Formula  Case  Functional  Remark  Activation energy Ea (reference: reactants adsorbed separately) [eV]
reaction Ru(C6H6)(tmm)* + O* → Ru(tmm)* + cyclo[CH(O)CHCHCHCHCH]* on Ru(0001)  tmm: trimethylenemethane  r2SCAN+rVV10//rev-vdW-DF2  the same calculation in rev-vdW-DF2 missed its lab check; only an estimate, as no saddle converged  1.46
the reaction hfac* + N2H4* → Hhfac* + NH2NH* on Rh(111)  Hhfac: hexafluoroacetylacetone (enol), hfac: hexafluoroacetylacetonate  r2SCAN+rVV10//rev-vdW-DF2  the same calculation in rev-vdW-DF2 missed its lab check; the saddle has no imaginary mode on a rigid slab; a lower minimum lies just before the saddle; the slab's lower magnetic state isn't used; the top lies below the separated reactants or products  -0.11
elementary step HCOOH* + I* → HCOO* + HI* on Mo(111)  -  r2SCAN+rVV10//rev-vdW-DF2  the same calculation in rev-vdW-DF2 missed its lab check  1.53